Calculated properties

compound & space group & system & theory & remark & result & observed \\
\hline
C14H4S12 & P21 & - & rVV10 & - & directionally averaged hole effective mass (harmonic mean) 1.109 m_e & - \\
KAgHgS2 & C2/m & -3% biaxial strain in the (010) plane & DFT-PBEsol & doubtful & directionally averaged hole effective mass (harmonic mean) 0.191 m_e & - \\
ordered Hf0.25Ti0.75O2 & Immm & - & DFT-PBEsol & - & directionally averaged hole effective mass (harmonic mean) 2.460 m_e & - \\
GeSi5 & C222 & +3% biaxial strain in the (001) plane & rSCAN & doubtful: the gap is so narrow that the bands may be inverted & directionally averaged hole effective mass (harmonic mean) 0.201 m_e & - \\
CH7N7O4 & Pc & +1.2% biaxial strain in the (001) plane & rVV10 & doubtful & directionally averaged hole effective mass (harmonic mean) 4.878 m_e & - \\
BaTa2S6 & C2/m & - & mTASK & - & directionally averaged hole effective mass (harmonic mean) 0.708 m_e & - \\
ordered In0.5Ga0.5S0.25Se0.75 & Pm & -3.6% biaxial strain in the (001) plane, other dimensions held & vdW-DF-C09 & - & directionally averaged hole effective mass (harmonic mean) 0.326 m_e & - \\
BeS & P-3m1 & - & LMBJ & - & directionally averaged hole effective mass (harmonic mean) 1.043 m_e & - \\
Mg2Pb3S3Se2 & Imm2 & - & HLE16 & - & directionally averaged hole effective mass (harmonic mean) 0.359 m_e & - \\
BaMg2P2O8 & P-3 & -3% biaxial strain in the (0001) plane, other dimensions held & DFT-PBEsol & doubtful & directionally averaged hole effective mass (harmonic mean) 4.582 m_e & - \\
C34H22S4 & C2/m & - & HSE06+D3(BJ) & doubtful: the cell may not be fully relaxed & directionally averaged hole effective mass (harmonic mean) 1.380 m_e & - \\
BAl3P3As & P3m1 & - & PBEsol+D3(BJ) & - & directionally averaged hole effective mass (harmonic mean) 0.337 m_e; G_VRH 45.94 GPa; Young's modulus E in the Hill approximation 118.7 GPa; C11 152.3 GPa; C12 60.18 GPa & - \\
C6H2B2Cl2S4 & P-1 & at 2 GPa & r²SCAN+D3(BJ) & doubtful & directionally averaged hole effective mass (harmonic mean) 2.028 m_e & - \\
K2BaMnV2O8 & P-3m1 & +1% biaxial strain in the (11-20) plane & DFT (r2SCAN) & doubtful & directionally averaged hole effective mass (harmonic mean) 8.223 m_e & - \\
alpha-quartz GeO2 & P3121 & -2% uniaxial strain along [0001] & DFT-PBEsol & doubtful & directionally averaged hole effective mass (harmonic mean) 4.228 m_e & - \\
Al7PSb6 & I-4m2 & - & r²SCAN+rVV10 & - & directionally averaged hole effective mass (harmonic mean) 0.224 m_e & - \\
C5H5BrClN & Pca21 & at 1 GPa & HSE06+D3(BJ) & doubtful & directionally averaged hole effective mass (harmonic mean) 3.894 m_e & - \\
ordered CuGa0.5Al0.5S2 & I-4 & - & DFT (r2SCAN) & - & directionally averaged hole effective mass (harmonic mean) 0.666 m_e & - \\
C4Si & R3m & -1.2% uniaxial strain along [0001] & GFN1-xTB (tight binding) & - & directionally averaged hole effective mass (harmonic mean) 0.955 m_e & - \\
CdS & R3m & +3% uniaxial strain along [1-100], other dimensions held & DFT (r2SCAN) & - & directionally averaged hole effective mass (harmonic mean) 0.429 m_e; ΔE vs. the undeformed cell 5.290 meV atom⁻¹; stress along the uniaxial loading direction (positive for tension) 2.491 GPa & unstrained CdS (P63mc): hole mass = 0.8 m_e (density-of-states) \\
Y6WS12 & R-3 & -1.6% biaxial strain in the (0001) plane & GLLB-SC & - & directionally averaged hole effective mass (harmonic mean) 0.664 m_e & - \\
NaBrF6 & R-3m & - & optB88-vdW & - & directionally averaged hole effective mass (harmonic mean) 3.748 m_e; C11 55.76 GPa; C12 24.80 GPa; C13 13.90 GPa; C33 63.84 GPa & - \\
C4OS5 & Pc & at 4 GPa & r²SCAN+D3(BJ) & - & directionally averaged hole effective mass (harmonic mean) 1.423 m_e & - \\
ordered W0.25Mo0.75Se2 & P-6m2 & -3% biaxial strain in the (0001) plane & rev-vdW-DF2 & - & directionally averaged hole effective mass (harmonic mean) 0.743 m_e; ΔE vs. the undeformed cell 26.92 meV atom⁻¹; mean biaxial stress (tension positive) -7.242 GPa & - \\